Calculated properties

Formula & System & Functional & Remark & Arrhenius activation energy of molecular desorption (250 °C) [eV] & Log10 of the prefactor of molecular desorption in s⁻¹ (250 °C) & Log10 of the rate constant of molecular desorption in s⁻¹ (150 °C) & Log10 of the rate constant of molecular desorption in s⁻¹ (250 °C) & Log10 of the rate constant of molecular desorption in s⁻¹ (350 °C) \\
\hline
clean (0001) facet of Ru & tetrakis(dimethylamido)hafnium adsorbed on a full inhibitor layer of trimethylamine (bound by NMe3 → C3H8N* + ½ H2; 3.2 per nm²), less one molecule per cell,, 1.57 nm² cell & transition-state theory on r²SCAN+rVV10 & not checked against measurements; with estimated vibrations & 0.97 & 19.1 & 7.5 & 9.7 & 11.2 \\